DFT results

Compound, Symmetry, Case, Method, Result
iron mononitride (FeN), F-43m, (110) surface plane, "learned potential, on a structure that it relaxed and DFT didn't", "hydrogen adsorption energy predicted by a machine-learning interatomic potential on a structure optimised by the potential rather than by DFT -0.88 eV; oxygen adsorption energy predicted by a machine-learning interatomic potential on a structure optimised by the potential rather than by DFT 1.16 eV; hydrogen adsorption energy minus oxygen adsorption energy from a machine-learning force field (MLFF), on an MLFF-optimised structure not optimised by DFT -2.04 eV"
TiNbC₂, R-3m, (10-14) surface plane, "learned potential, on a structure that it relaxed and DFT didn't", "hydrogen adsorption energy predicted by a machine-learning interatomic potential on a structure optimised by the potential rather than by DFT 0.02 eV; adsorption energy of OH predicted by a machine-learned interatomic potential on its own optimized structure, with no DFT optimization -0.02 eV; MLIP adsorption energy of H relative to that of OH (MLIP-relaxed structure, no DFT relaxation) 0.04 eV"